{"compound": "GaN", "system": "Pt at the Ga position, neutral, 3 unpaired electrons, 1e20 defects/cm³", "method": "PBEsol (partly with r2SCAN force constants) + T-matrix and Boltzmann transport", "remark": "the same calculation in r2SCAN missed its lab check; leaves out scattering by the defect's spin or reorientation", "mean phonon-defect scattering rate (1 THz) [ns⁻¹]": 0.44, "mean phonon-defect scattering rate (1.5 THz) [ns⁻¹]": 10, "mean phonon-defect scattering rate (2 THz) [ns⁻¹]": 310, "mean phonon-defect scattering rate (3 THz) [ns⁻¹]": 29, "mean phonon-defect scattering rate (4 THz) [ns⁻¹]": 35, "mean phonon-defect scattering rate (6 THz) [ns⁻¹]": 54}
{"compound": "gas-phase dissociation OEt⁺ (rearranged) → MeCHO⁺ + H", "system": "parent molecule: ethoxyl radical", "method": "ωB97M-V//ωB97X-D3(BJ)", "remark": "not checked against measurements", "dissociation energy at 0 K [eV]": 4.51}
{"compound": "amorphous InGaZnO4 with 6.9 OH per nm²", "system": "reaction O-H* + O-SiCl3* → (O)2SiCl2* + HCl (later ligand exchange; following O-H* + SiCl4 → O-SiCl3* + HCl; the grafted Si is bonded to one O of the surface), 1.16 nm² cell", "method": "r2SCAN+rVV10", "remark": "may be largely strain; one patch of a glass that a learned potential made", "length of the new Si-O bond in the product [Å]": 1.60}
{"compound": "gaseous RuMe", "system": "name: methylruthenium", "method": "ωB97M-V//ωB97X-D3(BJ)", "remark": "spin-contaminated", "change in the anion's energy on relaxing from the neutral's geometry [eV]": 0.00}
{"compound": "isolated neutral Ne–Tl atom pair", "system": "lowest electronic state found, relative to the separate atoms", "method": "scalar-relativistic PBE0", "remark": "not checked against measurements; lacks spin-orbit coupling, which matters here", "interaction energy (2.6 Å apart) [eV]": 0.175, "interaction energy (2.8 Å apart) [eV]": 0.074, "interaction energy (3 Å apart) [eV]": 0.027}
{"compound": "ZnSe", "space_group": "F-43m", "system": "90° partial dislocation of Shockley type, Burgers vector 1/6⟨112⟩, line along ⟨110⟩, glide plane (111), core structure: glide set, unreconstructed, dipole array with cores 19 Å apart", "method": "HSE06 on r2SCAN geometries", "remark": "not checked against measurements", "line energy (core, elastic and stacking fault parts, mean of the Se and Zn cores) [eV/Å]": 0.515}
{"compound": "one Re atom on free-standing pristine monolayer InSe", "system": "where it lands", "method": "r2SCAN+rVV10", "remark": "this method missed its lab check", "distance from the sheet's mid-plane [Å]": 4.31}
{"compound": "a free-standing (-101) film of 8 cation layers cut from monoclinic (P21/c) Hf0.5Zr0.5O2", "system": "Hf and Zr in alternate planes, with 2 H2O taken up on each face per 35 Å² cell", "method": "LDA on r2SCAN+rVV10 geometries", "remark": "the same calculation in r2SCAN+rVV10 missed its lab check", "surface energy (mean of both faces, relative to the crystal and free H2O at 0 K) [J/m2]": 0.0, "energy change from the bare film (per H2O taken up, negative if favorable) [eV]": -1.766}
{"compound": "RhIn3", "space_group": "P42/mnm", "system": "r2SCAN structure", "method": "PBEsol + Boltzmann transport with a constant mean free path", "remark": "the same calculation in r2SCAN missed its lab check", "apparent carrier density from the size of the mean Hall coefficient at 295 K [×10²² cm⁻³]": 1.85, "Hall mobility at 295 K per nm of mean free path [cm²/(V s)]": 0.819}
{"compound": "amorphous Si3N4 with 4.3 NH2 and 4.3 NH per nm²", "system": "reaction N-H* + Mo(NMe2)4 → N-Mo(NMe2)3* + HNMe2 (Mo(NMe2)4 = tetrakis(dimethylamido)molybdenum) at a full inhibitor layer of acetylacetone (enol) (bound by Hacac + NH2* → C5H7O2* + NH3; 3.4 per nm²), less one molecule per cell,, 1.16 nm² cell", "method": "rev-vdW-DF2//r2SCAN+rVV10", "remark": "not checked against measurements; its edge-sharing tetrahedra may be unusually reactive; its electronic state is in doubt; one patch of a glass that a learned potential made; the slab has a lower form", "reaction energy (from the separated reactants to the adsorbed products) [eV]": 1.77}
{"compound": "α-quartz SiO2", "space_group": "P3221", "system": "interstitial Pt atom, charge +1, spin 1/2, about C2 symmetry, nucleus: O with 2 Si at 1.67 Å and 1 Pt at 2.05 Å, 2.05 Å from the atom with the most spin, mean of 2 alike", "method": "HSE06", "principal ¹⁷O hyperfine value (smallest in size) [MHz]": -3.63, "principal ¹⁷O hyperfine value (middle in size) [MHz]": -3.74, "principal ¹⁷O hyperfine value (largest in size) [MHz]": -12.5, "core-polarization part of the isotropic ¹⁷O hyperfine coupling [MHz]": 1.47}
{"compound": "the aqueous oxidation of the Ga-Sb bond of Ga(OH)2(H2O)-SbH2 (a cluster model of GaSb) by H2O2", "system": "3 further explicit waters, etchant at 1 mol/L, multistep oxidation", "method": "ωB97M-V/C-PCM//B3LYP-D4", "remark": "this method missed its lab check; includes the metal's uptake of water; the metal may hold too few waters", "Gibbs energy of the reactant complex relative to the separated reactants (25 °C) [kJ/mol]": -12.6, "Gibbs energy of the first transition state relative to the separated reactants (Ga-O forms and H transfer, 25 °C) [kJ/mol]": 58.2, "Gibbs energy of the intermediate relative to the separated reactants (with the bond whole and a new group other than water on the metal, 25 °C) [kJ/mol]": -7.6, "Gibbs energy of the product complex relative to the separated reactants (25 °C) [kJ/mol]": -335.1}
{"compound": "reaction Ru(PhEt)(chd)* → Ru(cyclo[CH2CHCHCHCHCH])(PhEt)* + H* on Ru(0001)", "system": "PhEt: ethylbenzene, chd: 1,3-cyclohexadiene", "method": "rev-vdW-DF2", "remark": "this method puts whole depositions too far uphill", "reaction energy (each species adsorbed separately) [eV]": -2.20}
{"compound": "antipolar orthorhombic (Pbca) HfO2 with Zr on 75% of the cation sites, with the dopants filling adjacent cation planes in turn, normal to the polar phase's a axis", "system": "stress-free, Zr24Hf8O64 cell", "method": "HSE06 on r2SCAN+rVV10 geometries", "remark": "not checked against measurements", "energy relative to the polar Pca21 phase [meV per formula unit]": -9.0}
{"compound": "bare (100) face of TiN", "system": "tricarbonyl(2,3-dimethylbutadiene)ruthenium adsorbed on a full inhibitor layer of butylphosphonic acid (bound by BuPO3H2 → PC4H10O3* + ½ H2; 5.6 per nm²), 1.78 nm² cell, gas at 10 Pa", "method": "transition-state theory on r2SCAN+rVV10", "remark": "not checked against measurements; with estimated vibrations", "log10 of the equilibrium fractional coverage by the intact molecule, ignoring reactions (250 °C)": -11.1}
{"compound": "antiperovskite Sc3InC", "space_group": "Pm-3m", "system": "r2SCAN structure", "method": "PBEsol", "remark": "its Fermi surface is small, so slight doping could change this greatly", "ballistic conductance per area (across the (001) plane) [×10¹⁵ S/m²]": 0.0319, "ballistic conductance per area (across the (110) plane) [×10¹⁵ S/m²]": 0.0288, "ballistic conductance per area (across the (111) plane) [×10¹⁵ S/m²]": 0.0295}
{"compound": "porous carbon-doped oxide (SiCOH) with a methyl-to-silicon ratio of 2:3 (Si27C18O45H54 supercell)", "system": "reaction Si-CH3 + HF → Si-F + CH4 of one molecule with one Si-CH3 bond, at one 1.84 Å bond picked as typical, with the attacked Si bonded to 3 O and 1 C, and the leaving C to 3 H and 1 Si at angles of 110°, 111° and 112° to the bond", "method": "transition-state theory on r2SCAN+rVV10", "remark": "not checked against measurements; the glass is a bond-switching model; no tunnelling or back reaction", "log10 of the prefactor in s⁻¹ (including the zero-point term, 25 °C)": 13.2, "log10 of the rate constant in s⁻¹ (once the molecule is beside the bond, 400 °C)": -1.9, "log10 of the rate per bond in s⁻¹ (in equilibrium with the gas at 1 bar, 400 °C)": -5.0, "log10 of the prefactor in s⁻¹ (including the zero-point term, 400 °C)": 12.3, "log10 of the rate constant in s⁻¹ (once the molecule is beside the bond, 900 °C)": 3.8, "log10 of the rate per bond in s⁻¹ (in equilibrium with the gas at 1 bar, 900 °C)": -0.5}
{"compound": "Pt5AlP", "space_group": "P4/mmm", "method": "r2SCAN + Boltzmann transport with electron-phonon scattering", "remark": "this method missed its lab check on Hall coefficients for a constant mean free path", "ordinary weak-field Hall coefficient at 295 K (negative if electron-like) (field along a) [×10⁻¹⁰ m³/C]": 10.7, "ordinary weak-field Hall coefficient at 295 K (negative if electron-like) (field along c) [×10⁻¹⁰ m³/C]": 9.14, "ordinary weak-field Hall coefficient at 295 K (negative if electron-like) (averaged over directions) [×10⁻¹⁰ m³/C]": 10.2, "phonon-limited Hall mobility at 295 K (from the means over directions) [cm²/(V s)]": 49}
{"compound": "the aqueous oxidation of the Si-Si bond of SiH2(OH)-Si(SiH3)3 (a cluster model of silicon) by HO2⁻", "system": "3 further explicit waters, etchant at 1 mol/L, multistep oxidation", "method": "ωB97M-V/SMD//B3LYP-D4", "remark": "this method missed its lab check", "Gibbs energy barrier at 25 °C (largest rise from the reactants or any minimum reached first) [kJ/mol]": 33.6, "log10 of the Eyring rate per bond in s⁻¹ (25 °C, 1 mol/L of etchant)": 6.9, "log10 of the second-order Eyring rate constant per bond in L mol⁻¹ s⁻¹ (25 °C, dilute limit)": 9.7}
{"compound": "atomic Br adsorbed on Al/Sc-terminated Al3Sc(111) precovered with 13.8 Al per nm²", "system": "1.16 nm² cell", "method": "optB88-vdW//rev-vdW-DF2", "remark": "the same calculation in rev-vdW-DF2 missed its lab check on clean surfaces", "adsorption energy (negative if bound) [eV]": -3.20, "change in adsorption energy from the clean surface (positive if weaker) [eV]": 0.36}
{"compound": "gaseous Nb(NtBu)H3", "system": "name: (tert-butylimido)trihydridoniobium", "method": "binary-encounter-Bethe (BEB) theory on Hartree-Fock orbitals with an ωB97M-V threshold", "remark": "not checked against measurements; Hartree-Fock's electronic state may differ from DFT's", "peak total electron-impact ionization cross section [Å²]": 18.4, "electron energy at the peak of the ionization cross section [eV]": 72}
{"compound": "isolated neutral Cu–Ru atom pair", "system": "lowest electronic state found, the interaction energy over the bare nuclei's repulsion", "method": "scalar-relativistic r2SCAN", "remark": "not checked against measurements", "screening function (2.2 Å apart)": -0.000236}
{"compound": "reaction 2 AlH3(N(CH3)3)(g) + MoO2F2(g) → Mo(s) + 2 AlF(g) + 4/3 N(CH3)3(g) + 2 CO(g) + 6 H2(g) + 1/3 N2(g)", "method": "optB88-vdW//rev-vdW-DF2", "remark": "this method missed its lab check, putting depositions too far uphill", "electronic reaction energy [eV]": 4.96, "reaction free energy with each gas at 1 bar (200 °C) [eV]": -1.43, "reaction free energy with each gas at 1 bar (300 °C) [eV]": -2.58, "reaction free energy with each gas at 1 bar (400 °C) [eV]": -3.73}
{"compound": "a-HfO2 functionalized with OH at 6.7 groups/nm²", "system": "N atom (bonded to 2 C) of intact adsorbed 1,2,4-triazole, coverage 0.84 per nm²", "method": "r2SCAN ΔSCF on r2SCAN+rVV10 geometries", "remark": "not checked against measurements; one small patch, and a learned potential made the glass", "core-level N 1s binding-energy shift (relative to N bonded to 2 C in gaseous triazole) [eV]": -0.82, "initial-state part of the N 1s shift (relative to N bonded to 2 C in gaseous triazole) [eV]": 0.56, "final-state (screening) part of the N 1s shift (relative to N bonded to 2 C in gaseous triazole) [eV]": -1.38}